PBEsol predicts that Ac4N2O2BrCl (space group #8) has a frequency of the highest optical mode at Γ in the computed cell of 500.4 1/cm, an E_mix (ref. Ac2NOCl and Ac2NOBr, both P3m1) of 3.738 meV per atom and a directionally averaged hole effective mass (harmonic mean) of 3.437 m0.
r²SCAN+rVV10 predicts that Cd3MgS2Se2 (space group #6) has an electron band mass of 0.16 m0.
PBEsol predicts that AlPt2Lu2 (space group #12) has a density of states N(E) averaged over approximately EF ± 0.4 eV of 0.632 states/eV per atom.
PBEsol predicts that Ba2SbNbO6 (space group #12) has an elastic-constant Debye temperature TD of 329.1 K.
MS1 gives Rh3V (space group #221) (+2.4% [001] uniaxial strain, lateral dimensions fixed) a calculated electronic band gap of 0.00 eV.
r2SCAN predicts that MoPt2 (space group Fd-3m) (remark: doubtful) has a density of states N(E) averaged over approximately EF ± 0.2 eV of 0.428 states/eV per atom.
r2SCAN predicts that ordered InP0.5As0.5 (space group #156) (at the lattice parameters of In2PSb) (remark: without LO-TO splitting) has a highest optical phonon frequency at Γ of 284 1/cm.
SCAN gives Ti2Ni (space group I4/mmm) a ΔHf of -0.33 eV atom⁻¹. Measurements on Ti2Ni (Fd-3m) find a formation enthalpy of -80.4 kJ/mol (298 K).